Relaxed structures from a DFT study of Zr(cyclo[C(CH2)CHCHCHCH])(CH3O)(MeCp)(CH3) adsorbed on Si-terminated ZrSi2(021) (axes c < a < b)

They can include metastable forms and reference structures, such as a clean host or a free molecule. Learned potentials proposed many of the starting structures, and made any amorphous part.

A slab (C14H19OSi60Zr31), relaxed in rev-vdW-DF2 with the first 50 atoms held:
125
Lattice="12.395 0 0 -1.3933 12.3164 0 0 0 30" pbc="T T F"
Si 7.082 2.377 6
Si 4.324 4.841 6
Si 1.566 7.304 6
Si 11.204 9.767 6
Si 8.446 12.23 6
Si 2.045 2.289 6.352
Si 11.682 4.753 6.352
Si 8.925 7.216 6.352
Si 6.167 9.679 6.352
Si 3.409 12.143 6.352
Zr 0.223 0.25 7.045
Zr 9.861 2.713 7.045
Zr 7.103 5.177 7.045
Zr 4.345 7.64 7.045
Zr 1.588 10.103 7.045
Zr 7.454 0.019 7.301
Zr 4.696 2.482 7.301
Zr 1.939 4.946 7.301
Zr -0.819 7.409 7.301
Zr 8.818 9.872 7.301
Si 2.875 0.443 7.994
Si 0.117 2.906 7.994
Si 9.754 5.369 7.994
Si 6.997 7.833 7.994
Si 4.239 10.296 7.994
Si 10.233 0.355 8.345
Si 7.476 2.818 8.345
Si 4.718 5.282 8.345
Si 1.96 7.745 8.345
Si -0.797 10.208 8.345
Si 5.992 1.158 9.291
Si 3.235 3.621 9.291
Si 0.477 6.085 9.291
Si 10.114 8.548 9.291
Si 7.357 11.011 9.291
Si 0.956 1.07 9.642
Si 10.593 3.533 9.642
Si 7.835 5.997 9.642
Si 5.078 8.46 9.642
Si 2.32 10.923 9.642
Zr 8.771 1.494 10.335
Zr 6.014 3.957 10.335
Zr 3.256 6.421 10.335
Zr 0.499 8.884 10.335
Zr 10.136 11.347 10.335
Zr 3.607 1.263 10.591
Zr 0.849 3.726 10.591
Zr 10.487 6.189 10.591
Zr 7.729 8.653 10.591
Zr 4.971 11.116 10.591
Si 11.437 1.702 11.255
Si 8.668 4.168 11.257
Si 5.912 6.632 11.268
Si 3.165 9.085 11.271
Si 0.413 11.545 11.264
Si 7.742 11.435 11.643
Si 6.389 1.615 11.658
Si 3.645 4.084 11.663
Si 0.892 6.546 11.664
Si 10.523 8.998 11.66
Si 2.179 2.438 12.595
Si 11.819 4.906 12.594
Si 9.047 7.347 12.579
Si 6.295 9.822 12.597
Si 3.527 12.285 12.598
Si 9.445 2.284 13.038
Si 6.7 4.762 13
Si 3.957 7.208 13.018
Si 1.192 9.663 13.037
Si 10.848 12.111 13.03
Zr 7.597 0.195 13.615
Zr 8.975 10.029 13.64
Zr 4.868 2.681 13.657
Zr 2.113 5.141 13.654
Zr -0.648 7.598 13.652
Zr -0.234 2.521 13.814
Zr 2.513 0.043 13.866
Zr 9.4 4.961 13.854
Zr 6.637 7.464 13.878
Zr 3.914 9.896 13.871
Si 10.308 0.417 14.409
Si 7.573 3.036 14.519
Si 4.87 5.467 14.542
Si 2.124 7.912 14.541
Si -0.655 10.357 14.554
Si 5.101 0.156 14.934
Si 2.33 2.614 14.933
Si -0.418 5.079 14.934
Si 9.22 7.513 14.905
Si 6.473 10.008 15.08
C 10.93 1.037 16.142
H 11.299 2.101 16.105
H 7.912 0.891 16.28
H 11.821 0.434 16.388
H 4.586 9.316 16.806
H 9.667 9.345 16.762
O 6.441 10.26 16.985
C 8.506 1.001 17.186
C 9.928 1.01 17.27
H 7.344 7.737 17.488
C 5.143 9.92 17.546
C 9.533 9.581 17.817
H 4.567 10.832 17.766
H 10.891 11.332 18.064
H 8.516 6.764 18.381
C 7.875 7.657 18.449
C 7.962 1.153 18.479
H 5.275 9.319 18.456
C 10.175 10.64 18.503
Zr 7.748 11.227 18.459
H 6.902 1.177 18.723
C 10.246 1.175 18.654
C 8.699 8.876 18.734
H 11.254 1.25 19.058
H 7.138 7.48 19.244
C 9.043 1.259 19.395
C 9.736 10.611 19.853
C 8.839 9.521 19.992
H 5.46 11.563 20.15
C 6.395 10.999 20.3
H 8.96 1.38 20.472
H 6.137 9.941 20.471
H 10.036 11.295 20.645
H 8.338 9.223 20.91
H 6.856 11.372 21.229

A slab (C14H19OSi60Zr31), relaxed in rev-vdW-DF2 with the first 50 atoms held:
125
Lattice="12.395 0 0 -1.3933 12.3164 0 0 0 30" pbc="T T F"
Si 7.082 2.377 6
Si 4.324 4.841 6
Si 1.566 7.304 6
Si 11.204 9.767 6
Si 8.446 12.23 6
Si 2.045 2.289 6.352
Si 11.682 4.753 6.352
Si 8.925 7.216 6.352
Si 6.167 9.679 6.352
Si 3.409 12.143 6.352
Zr 0.223 0.25 7.045
Zr 9.861 2.713 7.045
Zr 7.103 5.177 7.045
Zr 4.345 7.64 7.045
Zr 1.588 10.103 7.045
Zr 7.454 0.019 7.301
Zr 4.696 2.482 7.301
Zr 1.939 4.946 7.301
Zr -0.819 7.409 7.301
Zr 8.818 9.872 7.301
Si 2.875 0.443 7.994
Si 0.117 2.906 7.994
Si 9.754 5.369 7.994
Si 6.997 7.833 7.994
Si 4.239 10.296 7.994
Si 10.233 0.355 8.345
Si 7.476 2.818 8.345
Si 4.718 5.282 8.345
Si 1.96 7.745 8.345
Si -0.797 10.208 8.345
Si 5.992 1.158 9.291
Si 3.235 3.621 9.291
Si 0.477 6.085 9.291
Si 10.114 8.548 9.291
Si 7.357 11.011 9.291
Si 0.956 1.07 9.642
Si 10.593 3.533 9.642
Si 7.835 5.997 9.642
Si 5.078 8.46 9.642
Si 2.32 10.923 9.642
Zr 8.771 1.494 10.335
Zr 6.014 3.957 10.335
Zr 3.256 6.421 10.335
Zr 0.499 8.884 10.335
Zr 10.136 11.347 10.335
Zr 3.607 1.263 10.591
Zr 0.849 3.726 10.591
Zr 10.487 6.189 10.591
Zr 7.729 8.653 10.591
Zr 4.971 11.116 10.591
Si 3.165 9.095 11.247
Si 11.428 1.695 11.27
Si 8.672 4.158 11.273
Si 5.931 6.618 11.261
Si 0.395 11.56 11.261
Si 0.864 6.522 11.643
Si 6.407 1.621 11.663
Si 3.648 4.074 11.659
Si 10.52 9.009 11.663
Si 7.77 11.476 11.662
Si 2.179 2.432 12.593
Si 11.81 4.898 12.602
Si 9.053 7.366 12.594
Si 6.308 9.832 12.598
Si 3.543 12.299 12.593
Si 9.472 2.28 13.011
Si 6.71 4.739 13.024
Si 3.995 7.188 13.001
Si 1.181 9.699 13.018
Si 10.827 12.14 13.006
Zr 2.116 5.121 13.637
Zr 7.63 0.214 13.652
Zr 4.872 2.675 13.654
Zr -0.662 7.608 13.652
Zr 8.989 10.069 13.656
Zr 3.893 9.91 13.827
Zr 2.517 0.05 13.86
Zr -0.237 2.513 13.868
Zr 9.402 4.974 13.87
Zr 6.645 7.437 13.866
Si 2.078 7.854 14.369
Si 10.381 0.529 14.537
Si 7.631 2.981 14.536
Si -0.683 10.395 14.528
Si 4.874 5.441 14.554
Si 5.102 0.164 14.926
Si 2.34 2.623 14.931
Si -0.41 5.088 14.941
Si 9.22 7.546 14.932
Si 6.463 10.008 14.938
C 2.785 8.552 16.04
H 3.54 9.392 16.007
H 3.368 7.72 16.471
C 1.684 8.974 16.953
H 1.831 11.204 16.952
C 1.344 10.305 17.326
H 0.856 7.014 17.637
C 0.814 8.102 17.658
H 5.582 8.116 17.819
H 4.567 11.834 17.908
C 0.238 10.249 18.224
C -0.076 8.891 18.439
H 5.638 10.663 18.712
H -0.266 11.106 18.666
C 5.145 7.81 18.79
H 5.232 6.712 18.866
O 3.803 8.194 18.875
C 4.978 11.526 18.882
H 3.594 0.168 19.14
H -0.856 8.507 19.091
H 7 0.039 19.245
Zr 2.286 9.294 19.437
H 5.753 8.26 19.598
C 3.889 11.215 19.866
C 2.583 11.775 19.872
H 1.018 6.924 20.404
C 1.352 7.833 20.931
C 3.976 10.354 20.997
C 1.87 11.258 20.986
H 4.845 9.758 21.271
H 0.842 11.491 21.256
H 0.49 8.234 21.489
H 2.115 7.532 21.668
C 2.738 10.383 21.687
H 2.491 9.825 22.585

A slab (C14H19OSi60Zr31), relaxed in rev-vdW-DF2 with the first 50 atoms held:
125
Lattice="12.395 0 0 -1.3933 12.3164 0 0 0 30" pbc="T T F"
Si 7.082 2.377 6
Si 4.324 4.841 6
Si 1.566 7.304 6
Si 11.204 9.767 6
Si 8.446 12.23 6
Si 2.045 2.289 6.352
Si 11.682 4.753 6.352
Si 8.925 7.216 6.352
Si 6.167 9.679 6.352
Si 3.409 12.143 6.352
Zr 0.223 0.25 7.045
Zr 9.861 2.713 7.045
Zr 7.103 5.177 7.045
Zr 4.345 7.64 7.045
Zr 1.588 10.103 7.045
Zr 7.454 0.019 7.301
Zr 4.696 2.482 7.301
Zr 1.939 4.946 7.301
Zr -0.819 7.409 7.301
Zr 8.818 9.872 7.301
Si 2.875 0.443 7.994
Si 0.117 2.906 7.994
Si 9.754 5.369 7.994
Si 6.997 7.833 7.994
Si 4.239 10.296 7.994
Si 10.233 0.355 8.345
Si 7.476 2.818 8.345
Si 4.718 5.282 8.345
Si 1.96 7.745 8.345
Si -0.797 10.208 8.345
Si 5.992 1.158 9.291
Si 3.235 3.621 9.291
Si 0.477 6.085 9.291
Si 10.114 8.548 9.291
Si 7.357 11.011 9.291
Si 0.956 1.07 9.642
Si 10.593 3.533 9.642
Si 7.835 5.997 9.642
Si 5.078 8.46 9.642
Si 2.32 10.923 9.642
Zr 8.771 1.494 10.335
Zr 6.014 3.957 10.335
Zr 3.256 6.421 10.335
Zr 0.499 8.884 10.335
Zr 10.136 11.347 10.335
Zr 3.607 1.263 10.591
Zr 0.849 3.726 10.591
Zr 10.487 6.189 10.591
Zr 7.729 8.653 10.591
Zr 4.971 11.116 10.591
Si 11.439 1.704 11.245
Si 8.667 4.175 11.259
Si 5.914 6.621 11.272
Si 3.157 9.083 11.27
Si 0.413 11.546 11.262
Si 7.748 11.445 11.643
Si 6.395 1.62 11.659
Si 3.648 4.085 11.663
Si 0.893 6.549 11.662
Si 10.527 9.003 11.663
Si 2.187 2.441 12.595
Si 11.819 4.912 12.595
Si 9.06 7.362 12.595
Si 6.297 9.822 12.6
Si 3.534 12.293 12.594
Si 9.448 2.319 13
Si 6.712 4.735 13.024
Si 3.959 7.205 13.01
Si 1.209 9.663 13.002
Si 10.873 12.112 13.019
Zr 7.609 0.215 13.637
Zr 4.867 2.677 13.656
Zr 2.112 5.143 13.652
Zr -0.642 7.603 13.657
Zr 8.998 10.051 13.654
Zr -0.228 2.522 13.819
Zr 2.521 0.044 13.874
Zr 9.401 4.976 13.864
Zr 6.643 7.437 13.868
Zr 3.886 9.9 13.865
Si 10.331 0.494 14.357
Si 4.862 5.454 14.535
Si 2.115 7.913 14.535
Si -0.613 10.338 14.535
Si 7.617 2.99 14.558
Si 5.102 0.156 14.931
Si 2.341 2.625 14.93
Si -0.421 5.082 14.934
Si 9.221 7.547 14.933
Si 6.457 10.016 14.935
C 10.981 1.228 16.04
H 11.716 2.083 16.013
H 10.091 1.7 16.496
C 11.589 0.153 16.888
H 8.595 10.904 16.914
C 9.586 11.227 17.228
H 8.026 -0.001 17.336
C 0.476 0.173 17.502
H 1.182 1.002 17.457
H -0.096 3.467 17.957
H 7.994 1.633 18.052
H 10.55 3.797 18.147
C 10.486 10.497 18.052
C -0.742 11.278 18.219
C 7.803 0.567 18.255
H 6.721 0.461 18.437
H 10.305 9.511 18.476
C 11.454 3.438 18.674
H 0.135 11.001 18.796
H 7.513 10.219 18.976
O 11.262 2.155 19.186
C 8.597 0.075 19.428
Zr 11.125 0.227 19.398
H 11.678 4.148 19.489
C 7.654 11.056 19.657
C 8.958 0.833 20.578
H 1.285 0.373 20.658
H 8.777 1.898 20.707
C 8.315 11.008 20.906
C -1.074 12.301 21.022
H 8.792 10.136 21.348
H -0.917 11.262 21.352
C 8.259 12.309 21.477
H 0.034 0.576 21.907
H 10.075 0.286 22.433

A slab (C14H19OSi60Zr31), relaxed in rev-vdW-DF2 with the first 50 atoms held:
125
Lattice="12.395 0 0 -1.3933 12.3164 0 0 0 30" pbc="T T F"
Si 7.082 2.377 6
Si 4.324 4.841 6
Si 1.566 7.304 6
Si 11.204 9.767 6
Si 8.446 12.23 6
Si 2.045 2.289 6.352
Si 11.682 4.753 6.352
Si 8.925 7.216 6.352
Si 6.167 9.679 6.352
Si 3.409 12.143 6.352
Zr 0.223 0.25 7.045
Zr 9.861 2.713 7.045
Zr 7.103 5.177 7.045
Zr 4.345 7.64 7.045
Zr 1.588 10.103 7.045
Zr 7.454 0.019 7.301
Zr 4.696 2.482 7.301
Zr 1.939 4.946 7.301
Zr -0.819 7.409 7.301
Zr 8.818 9.872 7.301
Si 2.875 0.443 7.994
Si 0.117 2.906 7.994
Si 9.754 5.369 7.994
Si 6.997 7.833 7.994
Si 4.239 10.296 7.994
Si 10.233 0.355 8.345
Si 7.476 2.818 8.345
Si 4.718 5.282 8.345
Si 1.96 7.745 8.345
Si -0.797 10.208 8.345
Si 5.992 1.158 9.291
Si 3.235 3.621 9.291
Si 0.477 6.085 9.291
Si 10.114 8.548 9.291
Si 7.357 11.011 9.291
Si 0.956 1.07 9.642
Si 10.593 3.533 9.642
Si 7.835 5.997 9.642
Si 5.078 8.46 9.642
Si 2.32 10.923 9.642
Zr 8.771 1.494 10.335
Zr 6.014 3.957 10.335
Zr 3.256 6.421 10.335
Zr 0.499 8.884 10.335
Zr 10.136 11.347 10.335
Zr 3.607 1.263 10.591
Zr 0.849 3.726 10.591
Zr 10.487 6.189 10.591
Zr 7.729 8.653 10.591
Zr 4.971 11.116 10.591
Si 11.444 1.702 11.243
Si 8.667 4.168 11.261
Si 5.912 6.621 11.273
Si 3.159 9.082 11.266
Si 0.412 11.55 11.251
Si 7.747 11.45 11.649
Si 6.39 1.62 11.668
Si 3.641 4.077 11.668
Si 0.893 6.539 11.664
Si 10.522 9.001 11.659
Si 2.186 2.434 12.579
Si 11.811 4.902 12.591
Si 9.053 7.36 12.594
Si 6.298 9.823 12.605
Si 3.538 12.287 12.598
Si 9.453 2.297 13.017
Si 6.7 4.728 13.027
Si 3.95 7.198 13.011
Si 1.221 9.649 12.995
Si 10.871 12.125 13.028
Zr -0.644 7.6 13.643
Zr 7.611 0.218 13.651
Zr 4.841 2.672 13.667
Zr 2.11 5.12 13.657
Zr 8.999 10.056 13.655
Zr 2.527 0.05 13.838
Zr -0.203 2.517 13.822
Zr 9.39 4.979 13.854
Zr 6.636 7.433 13.867
Zr 3.886 9.893 13.863
Si 10.365 0.485 14.45
Si 4.847 5.45 14.534
Si 2.108 7.902 14.536
Si -0.62 10.319 14.482
Si 7.607 2.988 14.553
Si 5.093 0.15 14.941
Si -0.434 5.098 14.922
Si 9.214 7.552 14.93
Si 6.462 10.009 14.945
Si 2.263 2.55 15.067
H 11.444 2.53 15.827
C 10.916 1.539 16.032
H 9.939 1.939 16.362
H -0.374 12.187 16.366
H 4.122 3.806 16.843
H 1.819 5.241 16.831
O 2.391 2.627 16.974
C 0.404 0.119 17.227
C 11.603 0.894 17.194
H 4.383 2.104 17.366
C 3.721 2.979 17.451
H 1.25 6.623 17.761
H 11.39 4.559 17.89
C 1.768 5.656 17.851
H 2.794 5.851 18.191
C 11.111 0.939 18.528
H 3.664 3.293 18.502
Zr 0.962 2.165 18.573
C -0.774 11.986 18.552
C -0.315 4.311 18.696
H 10.19 1.435 18.828
C 1.043 4.752 18.796
H 0.048 11.356 18.88
C 11.98 0.194 19.366
H 3.158 0.624 19.36
C 11.761 3.587 19.881
C 2.545 1.302 19.983
C 1.559 4.225 20.001
H 10.789 3.176 20.134
H 11.867 0.044 20.438
H 3.21 2.06 20.421
H 2.574 4.37 20.364
C 0.533 3.502 20.672
H 2.136 0.699 20.808
H 0.629 2.997 21.63
